Computed values

With DFT-r2SCAN, we obtain for Cl substituting for Co at the Σ3 (112)[1-10] symmetric tilt grain boundary in fluorite CoSi2 (GB solute coverage = 0.96 atoms nm⁻²) (remark: not checked against measurements) a segregation energy relative to the equivalent site in bulk CoSi2 (negative if bound), most stable site of -0.53 eV.